Calculated properties

Formula; Space group; Case; Functional; Remark; Result; expt.
Y6MoO12; R-3; -; DFT (r2SCAN); -; formation energy -3.57 eV per atom; -
WMo₂VS₈; #156; neutral W(Mo) (site 1 of 2), 36-atom supercell; r2SCAN+D3(BJ); -; "density of states within about 0.4 eV of the Fermi level 0.104 states/eV per atom; spin polarisation near the Fermi level -49.35 %; net spin moment of the cell 2.89 μB; largest spin moment on one atom 0.947 μB"; -
Mg₂ZnV₂O₈; #12; -; r2SCAN+D3(BJ)-ATM; -; formation energy -2.61 eV per atom; -
KBiSTe (11-20) surface; #160; thickness t = 6.4 Å; DFT (LDA); -; theoretical band gap 0.90 eV; -
InGaZnO₄; #160; Zr(Ga), 1 of 4 replaced; r2SCAN+rVV10; -; "theoretical widest gap near the Fermi level 1.800 eV; theoretical gap between filled and empty levels 0.000 eV"; undoped InGaZnO4 (R-3m): band gap = 3.5 eV (single crystal)
TaCuZn₂; #65; -; DFT (PBEsol); -; theoretical band gap 0.00 eV; -
B₅P₂AsSb₂ (11-20) surface; #160; thickness t = 6.9 Å; hybrid DFT (HSE06); -; electron affinity 4.50 eV; -
Pd₂Au₂AgCu₂ (001) surface; #12; thickness t = 11.8 Å; BEEF-vdW; -; density of states within about 0.2 eV of the Fermi level 0.304 states/eV per atom; -
geikielite (MgTiO₃); #148; In(Ti), 1 of 8 replaced; DD-RSH-CAM; -; "theoretical widest gap near the Fermi level 5.100 eV; theoretical gap between filled and empty levels 0.000 eV; net spin moment of the cell 1 μB; largest spin moment on one atom 0.260 μB"; undoped MgTiO3 (geikielite, R-3): band gap = 3.7 eV
monoclinic LaTaO₄; -; -; hybrid DFT (HSE06); -; "theoretical widest gap near the Fermi level 5.095 eV; theoretical gap between filled and empty levels 5.095 eV"; -
HfNb₅C₄; #2; -; OFR2; -; density of states within about 0.4 eV of the Fermi level 0.442 states/eV per atom; -
ordered In₀.₆Al₀.₄As₀.₂Sb₀.₈ (100) surface; #119; thickness t = 8.9 Å; r2SCAN+D3(BJ)-ATM; -; surface energy 0.59 J/m²; -
ZnWO₄; #13; Ti(W), 1 of 4 replaced; hybrid DFT (HSE06); -; "theoretical gap between filled and empty levels 2.255 eV; net spin moment of the cell 2 μB; largest spin moment on one atom 0.843 μB"; -
NaInSi₂O₆ clinopyroxene; -; -; DFT (r2SCAN); -; "theoretical widest gap near the Fermi level 4.494 eV; theoretical gap between filled and empty levels 4.494 eV"; -
CaMgYZn; #99; -; DFT (r2SCAN); -; formation energy -0.21 eV per atom; -
YRu₄P₂ (001) surface; #136; thickness t = 7.5 Å; r2SCAN-L; doubtful: it includes the strain energy of another functional's geometry; surface energy 2.12 J/m²; -